Computed values

HSE06 ΔSCF run on Al₂O₃ film on the Ga-terminated GaSb(001) substrate, O atom (bonded to 2 Al at 1.71 to 1.74 Å with an angle of 123°; 0.3 Å into the amorphous Al2O3 from the interface) in a stack (remark: atoms' shifts narrowly missed their lab check; one small model of the interface) finished: EB − ⟨EB⟩ for O 1s (average taken inside the amorphous Al₂O₃) = -1.95 eV
ωB97M-V//ωB97X-D3(BJ) run on neutral THF loss from gaseous NbF₅(thf) upon electron attachment to give NbF₅⁻, thf: tetrahydrofuran (remark: not checked against measurements) finished: thermochemical onset at 0 K = -0.76 eV
HSE06 on r²SCAN geometries run on amorphous oxide of In and Ga in the atomic ratio 1:2, Ga atom (bonded to 4 O; 3.50 Å from the defect) at an O vacancy holding one H (charge +1; as H on metal; the missing O was bonded to 2 In and 1 Ga; nearest metals Ga at 1.9 Å, In at 2.7 Å, Ga at 3.0 Å, Ga at 3.2 Å and In at 3.2 Å) (remark: such values missed their lab check; a learned potential made the glass) finished: nuclear quadrupole coupling constant C_Q of ⁷¹Ga = 16.1 MHz
PBEsol on HSE06 geometries run on hexagonal La₂O₃ [P3̄m1], point defect Bi_La, charge +1, spin 1/2, about C3v symmetry, nucleus: La with 7 O at 2.38 to 2.75 Å, 5.32 Å from the atom with the most spin, mean of 3 alike (remark: this charge is never the stable one; the isotropic part lacks core polarization) finished: isotropic HFCC for lanthanum-139 = 11.3 MHz, b(¹³⁹La) (A∥ = a_iso + 2b) = 5.79 MHz